1L TaOFCl (NbOI2 prototype) with alternating Cl and F bridges and Cl-bridged metal dimers, initialized with a polar distortion and relaxed by r2SCAN+rVV10 (remark: this method missed its lab check; it has no polar well) -> chain-axis polar displacement of the metal ions 0.000 Å